{"compound": "Ir7Co", "space_group": "Fm-3m, no. 225", "system": "substitutional manganese on the cobalt site, 1 in 4", "method": "GGA-PBEsol", "remark": "doubtful", "substitutional energy [eV]": -1.29}
{"compound": "Ni9InSb2", "space_group": "P4/mmm", "system": "Sn substituting for In, 1 in 4", "method": "r²SCAN", "substitutional energy [eV]": -0.20}
{"compound": "Ta2W", "space_group": "C2/m, no. 12", "system": "substitutional niobium on the tungsten site, 1 in 12", "method": "HSE", "substitutional energy [eV]": 0.22}
{"compound": "GeSb2Te4 (GST-124)", "space_group": "R3m, no. 160", "system": "substitutional silver on the antimony site (site 2 of 2), 1 in 8", "method": "DFT-LDA", "remark": "doubtful: it includes the strain energy of another functional's geometry", "substitutional energy [eV]": 0.75}
{"compound": "fluorite-type CoSi2", "space_group": "Fm-3m", "system": "Cd substituting for Co, 1 in 16", "method": "optB86b-vdW", "remark": "doubtful: it includes the strain energy of another functional's geometry", "substitutional energy [eV]": 3.86}
{"compound": "GeSiN2O", "space_group": "Pc, no. 7", "system": "substitutional sulfur on the nitrogen site (site 1 of 4), 1 in 16", "method": "PET-OMat-S (machine-learned potential)", "substitutional energy [eV]": 2.43}
{"compound": "rock-salt tantalum(IV) carbide", "space_group": "Fm-3m, no. 225", "system": "substitutional palladium on the tantalum site, 1 in 16", "method": "GGA-PBEsol", "remark": "doubtful", "substitutional energy [eV]": 5.10}
{"compound": "ScCuGa2", "space_group": "Cmcm, no. 63", "system": "substitutional silver on the copper site, 1 in 8", "method": "HSE", "remark": "doubtful: it includes the strain energy of another functional's geometry", "substitutional energy [eV]": 0.47}
{"compound": "ordered Hf0.5Ti0.5S1.25Se0.75", "space_group": "Pm, no. 6", "system": "substitutional tellurium on the selenium site (site 1 of 3), 1 in 6", "method": "rVV10", "substitutional energy [eV]": 0.78}
{"compound": "VNi3Se4", "space_group": "P-43m, no. 215", "system": "substitutional manganese on the vanadium site, 1 in 4", "method": "PET-OMat-S (machine-learned potential)", "substitutional energy [eV]": 1.02}
{"compound": "Zn2Ga", "space_group": "I4/mmm", "system": "In substituting for Ga, 1 in 9", "method": "optPBE-vdW", "remark": "doubtful: it includes the strain energy of another functional's geometry", "substitutional energy [eV]": 0.26}
{"compound": "NiAs-type cobalt monoantimonide", "system": "substitutional gallium on the antimony site, 1 in 16", "method": "PET-MAD-S 1.6 (machine-learned potential)", "substitutional energy [eV]": 0.52}
{"compound": "Y2CdGe2", "space_group": "P4/mbm, no. 127", "system": "substitutional zinc on the cadmium site, 1 in 6", "method": "r²SCAN", "substitutional energy [eV]": 0.19}
{"compound": "hexagonal GeSb4Te7", "space_group": "P-3m1", "system": "W substituting for Sb (site 2 of 2), 1 in 16", "method": "MACE-MPA-0 (machine-learned potential)", "remark": "doubtful: it includes the strain energy of another functional's geometry", "substitutional energy [eV]": 1.69}
{"compound": "Ba2CuGa7", "space_group": "C222, no. 21", "system": "substitutional zinc on the gallium site (site 1 of 5), 1 in 21", "method": "GGA-PBEsol", "substitutional energy [eV]": 0.31}
{"compound": "Cu9Al2Ge", "space_group": "P4/mmm", "system": "Sb substituting for Ge, 1 in 4", "method": "r²SCAN", "substitutional energy [eV]": 0.57}
{"compound": "LuAuSi", "space_group": "P-6m2", "system": "In substituting for Si, 1 in 8", "method": "HSE", "substitutional energy [eV]": 0.46}
{"compound": "Cu2HgSnS4", "space_group": "I-42m", "system": "Ga substituting for Sn, 1 in 4", "method": "SG4", "substitutional energy [eV]": -0.56}
{"compound": "lithium niobate-type magnesium titanium trioxide", "system": "substitutional antimony on the titanium site, 1 in 8", "method": "r²SCAN", "substitutional energy [eV]": 6.60}
{"compound": "GaBiTe2", "space_group": "R-3m, no. 166", "system": "substitutional sulfur on the tellurium site, 1 in 14", "method": "rev-vdW-DF2", "remark": "doubtful: it includes the strain energy of another functional's geometry", "substitutional energy [eV]": -0.30}
{"compound": "VWCr2", "space_group": "P4/mmm", "system": "Mo substituting for W, 1 in 8", "method": "r²SCAN", "substitutional energy [eV]": 0.06}
{"compound": "Ca3As2P", "space_group": "P-62m, no. 189", "system": "substitutional lithium on the calcium site (site 2 of 2), 1 in 18", "method": "HSE", "remark": "doubtful: it includes the strain energy of another functional's geometry", "substitutional energy [eV]": 2.14}
{"compound": "C15 TiCo2", "system": "substitutional lanthanum on the titanium site, 1 in 8", "method": "SOGGA", "substitutional energy [eV]": 1.71}
{"compound": "Hf2TiPd2Ni2Sb4", "space_group": "P1", "system": "Ag substituting for Ni (site 1 of 2), 1 in 6", "method": "r²SCAN", "substitutional energy [eV]": 1.52}
{"compound": "Ti3SiCN", "space_group": "P-3m1", "system": "Ge substituting for C, 1 in 8", "method": "r2SCAN+rVV10", "substitutional energy [eV]": 4.63}
{"compound": "Mg4NbRh5", "space_group": "P4/mmm", "system": "Zr substituting for Nb, 1 in 4", "method": "r²SCAN", "substitutional energy [eV]": -1.00}
{"compound": "hexagonal molybdenum monophosphide", "system": "substitutional zinc on the molybdenum site, 1 in 27", "method": "GGA-PBEsol", "substitutional energy [eV]": 3.05}
{"compound": "Cu2Al3", "space_group": "P-3m1, no. 164", "system": "substitutional calcium on the copper site, 1 in 12", "method": "HSE", "remark": "doubtful: it includes the strain energy of another functional's geometry", "substitutional energy [eV]": 1.30}
{"compound": "ordered In0.6Ga0.4Sb", "space_group": "F222, no. 22", "system": "substitutional arsenic on the antimony site (site 3 of 3), 1 in 15", "method": "PET-OMAD-S+D3(BJ) (machine-learned potential)", "substitutional energy [eV]": -0.28}
{"compound": "wurtzite MgTe", "space_group": "P63mc", "system": "Nb substituting for Mg, 1 in 24", "method": "GGA-PBEsol", "substitutional energy [eV]": 4.00}
{"compound": "Ba2Pd4SbBi3", "space_group": "C222, no. 21", "system": "substitutional silicon on the bismuth site (4-fold site), 1 in 9", "method": "SevenNet-l3i5 (machine-learned potential)", "substitutional energy [eV]": -0.19}
{"compound": "In2PAs", "space_group": "P4/mmm", "system": "Sb substituting for As, 1 in 8", "method": "r²SCAN", "substitutional energy [eV]": 0.61}